Calculated properties

We ran r²SCAN+rVV10 on Mg2RhH5 (P4/nmm) and found that its volume is 8.8 Å³/atom.